Simulation summary

With r²SCAN, we obtain for Li3CoFe2O6 (space group C2/m) a density of 4.58 g/cm³ and a cohesive energy of 4.80 eV/atom. With r²SCAN, we obtain for Ti15PtSi16 (space group Cm) a density of 4.80 g/cm³, an energy above competing phases of 62 meV/atom, a cohesive energy of 5.44 eV/atom and a states at Fermi level of 0.39 per eV per atom. Calculations on antiperovskite Ca3PbO (space group Pm-3m) with r²SCAN yield a shear modulus of 50 GPa and a Young's modulus of 117 GPa. With LDA, we obtain for ordered LaTe0.25S0.75 (space group R-3m) a shear modulus of 41 GPa and a Young's modulus of 105 GPa. Calculations on CdAlSbTe (space group R3m) with rev-vdW-DF2 yield a net magnetic moment of 0.00 μB per atom. With r²SCAN, we obtain for the (11-20) Zr6AuBi2 surface (space group P-62m) a surface energy of 1.48 J/m². With r²SCAN, we obtain for the (013) Hf6IrN4 surface (space group Cmcm) a surface energy of 2.10 J/m². Calculations on NiSn2 (space group Pnnm) with r²SCAN yield a formation energy of -0.07 eV per atom.